{"formula": "interstitial O near the interface of SiO2 with the ±c faces of 4H-SiC", "case": "interface 2, SiO2 against the C face ((000-1)) of 4H-SiC, 4.9 Å into the 4H-SiC, bonded to 1 C and 2 Si when charged +2, to 3 Si when charged -2", "xc": "TASK", "remark": "one site in one model; a metastable level in HSE06; the same calculation in HSE06 missed its lab check", "transition level above valence band of 4H-SiC (-1/-2) [eV]": 1.74}